Li2BeSiO4 (Pc, No. 7), (010) surface by G0W0 from r²SCAN, with the vacuum from r²SCAN => electron affinity χ at the G_0W_0 level -0.61 eV, ionisation energy of the most stable surface (G₀W₀) 9.18 eV
Ba2SrTeO6 (R-3, No. 148), (01-12) surface by G0W0 from r²SCAN, with the vacuum from r²SCAN (remark: from the mean of two faces 0.7 eV apart; about 1.2 eV less on a face of like energy) => electron affinity χ at the G_0W_0 level 0.15 eV, ionisation energy of the most stable surface (G₀W₀) 6.19 eV
Zn2BeO3 (Cmc21, No. 36), (100) surface by band alignment in G0W0 (on r²SCAN's bands) (remark: from the mean of two faces 0.3 eV apart; about 0.6 eV less on a face of like energy) => electron affinity χ at the G_0W_0 level 3.70 eV
scheelite-type BaWO4 (I41/a), (001) surface by band alignment in G0W0 (on r²SCAN's bands) => electron affinity χ at the G_0W_0 level 1.33 eV, G0W0 driving force for photocatalytic hydrogen evolution at pH 7 2.69 eV, hole driving force for water oxidation (G0W0, pH 7) 3.38 eV, lower of the G0W0 driving forces for HER and OER on the most stable facet at pH 7 2.69 eV
Sr2TiO4 (Pbam, No. 55), (111) surface by G0W0 from r²SCAN, with the vacuum from r²SCAN (remark: the crystal distorts in a learned potential) => electron affinity χ at the G_0W_0 level 0.06 eV, ionisation energy of the most stable surface (G₀W₀) 4.79 eV
ordered Mg0.5Cd0.5SiP2 (I-4, No. 82), (110) surface by G0W0 from r²SCAN, with the vacuum from r²SCAN => electron affinity χ at the G_0W_0 level 4.03 eV, ionisation energy of the most stable surface (G₀W₀) 6.34 eV
Sr6YAl(BO3)6 (R-3, No. 148), (3-2-12) surface by G0W0 from r²SCAN, with the vacuum from r²SCAN (remark: about 2.4 eV less on a face of like energy) => electron affinity χ at the G_0W_0 level 0.24 eV, ionisation energy of the most stable surface (G₀W₀) 8.22 eV
Sm3GaO6 (Cmc21, No. 36), (110) surface by G0W0 from r²SCAN, with the vacuum from r²SCAN (remark: 4f levels left out) => electron affinity χ at the G_0W_0 level 0.72 eV, ionisation energy of the most stable surface (G₀W₀) 6.56 eV
PbZnF6 (R-3, No. 148), (01-12) surface by band alignment in G0W0 (on r²SCAN's bands) => electron affinity χ at the G_0W_0 level 6.83 eV
alpha-NdB3O6, (10-1) surface by G0W0 from r²SCAN, with the vacuum from r²SCAN (remark: 4f levels left out) => electron affinity χ at the G_0W_0 level -0.08 eV, ionisation energy of the most stable surface (G₀W₀) 8.74 eV
In6TeO12 (R-3, No. 148), (0001) surface by G0W0 from r²SCAN, with the vacuum from r²SCAN => electron affinity χ at the G_0W_0 level 5.33 eV, ionisation energy of the most stable surface (G₀W₀) 8.53 eV
zinc-blende BP (F-43m), (110) surface by G0W0 from r²SCAN, with the vacuum from r²SCAN => electron affinity χ at the G_0W_0 level 4.29 eV, ionisation energy of the most stable surface (G₀W₀) 6.44 eV
BaAlH5 (Pna21, No. 33), (010) surface by G0W0 from r²SCAN, with the vacuum from r²SCAN => electron affinity χ at the G_0W_0 level 1.30 eV, ionisation energy of the most stable surface (G₀W₀) 6.02 eV